Computed values

DFT (r2SCAN) predicts that LiBi$_{2}$IrO$_{6}$ [P2$_{1}$/c, monoclinic] has an electric field gradient V$_{zz}$ at Li of -0.091 ×10²¹ V/m², a η of the EFG at Li of 0.95, a magnitude of e²qQ/h at the Li site of 0.088 MHz, a position of the highest-frequency peak in the lithium NQR spectrum of 0.050 MHz, an electric field gradient V$_{zz}$ at Bi of -27.5 ×10²¹ V/m² and a η of the EFG at Bi of 0.07.